First-principles data

B1 LiCl was studied in LDA, where its calculated smallest direct gap equals 6.593 eV. Experiment gives it a band gap of 9.4 eV (rock salt, mostly low-temperature values).
GeSi5C6 [P3m1] (at 6 GPa) was studied in GW (G0W0 from PBE), where its calculated smallest direct gap equals 4.035 eV.